NbRhAu (110) surface (I4mm), 11.9 Å thin film; r²SCAN; work function 4.9 eV
Ag3Cu2Al3 (P3m1), (11-20) surface, 7.1 Å film; LDA; work function 4.4 eV
MoVS₄, I incorporated on the S sublattice (I_{S}) (next to 2 Mo and 1 V) in a sheet, substituted fraction x = 1/24; r2SCAN+SOC (remark: doubtful); work function 5.7 eV
Mg₆Ir₂Rh (101̄0) surface (P3̄m1), 7.8 Å thin film; vdW-DF2; work function 4.0 eV
Zr₂Al₃, (110)-cut slab, around 9 Å thick, {210} surface in the parent cubic setting, substitutional Zn on the outermost Al sites; LDA; work function 3.7 eV
Ti₆RuFe (100) surface (I4/mmm), 8.5 Å thin film; HSE; work function 4.1 eV
ScPdGa, (001)-cut slab, thickness of about 8 Å, with substitution of the outermost Ga by In; optPBE-vdW; work function 4.5 eV
TiAu₄ (100) surface (I4/m), 6.5 Å thin film; LDA; work function 5.4 eV
Nb₃W₂Mo₄ (101̄0) surface (P3̄m1), 3.9 Å thin film; GGA-PBEsol; work function 4.2 eV
LaTaSi₃ (112̄0) surface (P6₃/mmc), 9.3 Å thin film; GGA-PBEsol; work function 4.4 eV
YNi₂Ge (101̄0) surface (P6₃/mmc), 7.0 Å thin film; HSE; work function 3.4 eV
NiSi, (001)-cut slab, thickness of about 11 Å, with substitution of the outermost Ni by Pt; optB88-vdW; work function 4.9 eV
Rh₄InSe₈ (001) surface (F4̄3m), 15.8 Å thin film; GGA-PBEsol; work function 5.2 eV
AgZn2Ga (P4/mmm), (110) surface, 7.2 Å film; r²SCAN; work function 4.4 eV
Mg₈Ga (001) surface (I4/mmm), 8.8 Å thin film; r2SCAN+D3(BJ); work function 3.7 eV
HfAuAl (P-6m2), (11-20) surface, 11.0 Å film; HSE; work function 4.6 eV
CoNiCu₆ (112̄0) surface (R3m), 6.2 Å thin film; GGA-PBEsol; work function 4.5 eV
InAu₂Sb (100) surface (Pmmn), 8.8 Å thin film; GGA-PBEsol; work function 4.5 eV
TaIrZn₂ (110) surface (F4̄3m), 8.7 Å thin film; GGA-PBEsol; work function 4.7 eV
HfRhCuAl (F-43m), (110) surface, 4.4 Å film; optPBE-vdW; work function 4.1 eV
Ta₅Nb₂ (101) surface (I4/mmm), 9.7 Å thin film; r²SCAN; work function 3.7 eV
LiTiTe2 (P-3m1), (11-20) surface, 9.7 Å film; r²SCAN; work function 4.7 eV
Ir4Rh (R-3m), (10-11) surface, 4.7 Å film; HSE; work function 5.4 eV
Pt₂ZnSi₂ (110) surface (C2/m), 8.2 Å thin film; GGA-PBEsol; work function 4.8 eV
V₄Al₅ (001) surface (I4/mmm), 3.5 Å thin film; GGA-PBEsol; work function 4.3 eV
HfZrGe₂ (010) surface (Pmc2₁), 16.0 Å thin film; r²SCAN; work function 3.8 eV
Pd₈CuIn₂ (100) surface (C2/m), 20.0 Å thin film; r²SCAN; work function 4.4 eV
InAuZrTe3, (010) film, about 8 Å thick (on the ordered crystal's own axes), with Hg for the outermost In; HSE; work function 5.4 eV
Hf₃TaSe₈, 2D sheet; v2-sregTM; work function 5.0 eV
Sc₅Sb₄S (100) surface (I4/mmm), 8.1 Å thin film; GGA-PBEsol; work function 4.0 eV
ScPt₅Zn₄ (110) surface (P4/mmm), 8.2 Å thin film; GGA-PBEsol; work function 4.5 eV
TaIr₅ (100) surface (Cmmm), 7.7 Å thin film; HSE; work function 5.2 eV